DFT results

## HgMgTe2 (P3m1, trigonal)
WC results
remark: without LO-TO splitting
highest Γ-point phonon frequency: 252 cm^-1